Computed values

V_O near the interfaces of a HfO2/SiO2 bilayer on Si(110), in amorphous SiO2, 0.8 Å from interface 1 with the upper Si(110) face, site coordinated by 2 Si / HSE06 (remark: one site in one model) / spin-only total magnetic moment of the supercell, charge state +1 1 μB / nearest Si–Si spacing across the vacancy for q = +1 4.27 Å / maximum Hirshfeld spin moment on a single atom (Si), charge state +1 0.58 μB
a Ge vacancy near the interface of pseudomorphic Si0.5Ge0.5 on Si(001), 2.1 Å into the Si0.5Ge0.5 from interface 1, at a site bonded to 4 Si / HSE06 (remark: one site in one model) / spin-only total magnetic moment of the supercell, charge state -1 1 μB / nearest Si–Si spacing across the vacancy for q = -1 2.73 Å / maximum Hirshfeld spin moment on a single atom (Si), charge state -1 0.22 μB
Ga on Si's site near the interface of amorphous SiO2 on amorphous InGaZnO4, 5.7 Å into the amorphous SiO2 from interface 1, at a site bonded to 4 O / HSE06 (remark: one site in one model) / spin-only total magnetic moment of the supercell, charge state 0 1 μB / closest-neighbor bond length of the Ga atom, to O, charge state 0 1.749 Å / IAO atomic charge of Ga for the defect in charge state 0 1.24 e / maximum Hirshfeld spin moment on a single atom (O), charge state 0 0.64 μB
extra Mo atom in amorphous SiOₓ with x = 1.75, q = +1, cell-to-cell mean / r²SCAN (remark: the glass is a bond-switching model) / M_tot at the migration IS 5 μB / nearest-neighbor distance of Mo in the initial state of migration 2.21 Å / network deformation energy of the glass in the initial configuration of the diffusion hop 0.45 eV